[HSE06] 4Hb-TaSe2 (P63/mmc), Ni substituting for Ta (site 2 of 2), 1 in 12 (remark: doubtful: it includes the strain energy of another functional's geometry): ΔE_sub = 2.30 eV
[HISS] monoclinic HgSbTeI (Cm, #8): calculated minimum direct energy gap = 1.900 eV
[vdW-DF2] hexagonal Zr4SnC2Sb (P-6m2, #187), neutral Zr monovacancy (V_Zr) (site 1 of 2), 32-atom cell, chemical potentials of the pure elements (remark: doubtful: it includes the strain energy of another functional's geometry): energy of formation = 2.50 eV
[r2SCAN] ordered Mg0.5Zn0.5Te, (110) film, approximately 11 Å thick, with S on the outermost Te sites: calculated bandgap = 2.05 eV